Within r2SCAN+U, CaFeF$_{6}$ in P-1 is found to have an energy above the ground-state hull of 30 meV/atom and a mass density of 3.16 g/cm^3.